compound & space group & case & theory & remark & result \\
\hline
GaAs & - & Tc replacing Ga, lowest formation energy configuration for each q & DFT-HSE06 & - & defect relaxation volume for q = 0 -2.2 Å^3; slope of the defect formation energy versus biaxial strain in the (001) plane (tensile positive) for charge state 0 12 meV/%; dE_f/dε (uniaxial stress ∥ [110], tensile ε > 0, q = 0) 6 meV/% \\
ferroelectric orthorhombic HfO$_2$ & - & La replacing Hf paired with N replacing O, lowest formation energy configuration for each q & DFT-HSE06 & not checked against measurements & defect relaxation volume for q = 0 14.3 Å^3; slope of the defect formation energy versus biaxial strain in the (001) plane (tensile positive) for charge state 0 -191 meV/%; dE_f/dε (uniaxial stress ∥ [100], tensile ε > 0, q = 0) -96 meV/% \\
β-Ga$_2$O$_3$ & C2/m & Be replacing Ga paired with Li in an interstitial position, lowest formation energy configuration for each q & HSEsol & not checked against measurements & relaxation volume ΔV$_{rel}$ of the +1 charge state, Fermi energy at the valence band edge 1.8 Å^3; Ω$_{rel}$ for q = +1 with E$_F$ at the conduction-band minimum 8.9 Å^3 \\
bromellite (BeO) & - & F replacing O paired with a missing Be atom, lowest formation energy configuration for each q & HSEsol & not checked against measurements & relaxation volume ΔV$_{rel}$ of the -1 charge state, Fermi energy at the valence band edge 3.3 Å^3; Ω$_{rel}$ for q = -1 with E$_F$ at the conduction-band minimum -4.6 Å^3; strain derivative of the defect formation energy, dE_f/dε, for biaxial tension in the (001) plane, q = -1, E$_F$ at the VBM -143 meV/%; lowest slope of formation energy vs. tensile strain among defect orientations, uniaxial stress along [100], charge -1, Fermi level at the valence band maximum -57 meV/%; maximum strain derivative of the defect formation energy over orientations, uniaxial tension along [100], charge state -1, Fermi level at the VBM -51 meV/% \\